Calculated properties

Task: estimate the r²SCAN result for trigonal MgZn2As2 (P-3m1).
Answer: net magnetization 0.0 μB/atom

Task: estimate the HSE06 result for monoclinic Ba2Zr3Nb4O18 (P2_1/c).
Answer: calculated VBM–CBM gap 4.9 eV

Q: What does r²SCAN+rVV10 give for TiRhCu2 (P4mm)?
A: The ΔHf is -0.3 eV atom⁻¹.

Task: estimate the r²SCAN result for a (001) slab of orthorhombic HfTi2AlN (Cmcm).
Answer: γ_surf 2.1 J m-2

Task: estimate the r²SCAN result for a (112) slab of tetragonal HfMoAl6 (P4/mmm).
Answer: γ_surf 1.6 J m-2

Q: What does r²SCAN give for a (010) slab of orthorhombic Na2CdGeS4 (Pmn2_1)?
A: The γ_surf is 0.2 J m-2.

Task: estimate the HSE06 result for orthorhombic Ca2HfO4 (Pbam).
Answer: calculated lowest direct bandgap 5.49 eV and calculated band gap in the presence of spin-orbit coupling 5.48 eV

Task: estimate the r²SCAN+rVV10 result for a (0001) slab of rhombohedral Hg2In2Te (R-3m).
Answer: electron work function 4.0 eV

Q: What does PBE0 give for γ-Mg2GeO4?
A: The net magnetization is 0.0 μB/atom.

Task: estimate the r²SCAN result for triclinic Mn13Si2 (P-1).
Answer: bulk elastic modulus 58 GPa

Q: What does a hydrogen-like model (on r²SCAN's band mass) give for an interstitial Ga atom in n = 3 Ruddlesden–Popper Sr4Ti3O10 (remark: a hydrogen-like estimate)?
A: The position of the defect's donor level below E_CBM is 0.00 eV and the trap depth of the deepest defect level, relative to the nearest band edge is 0.01 eV.

Task: estimate the r²SCAN result for trigonal La3Te2S (P-3m1).
Answer: cell volume per atom 31 Å3/atom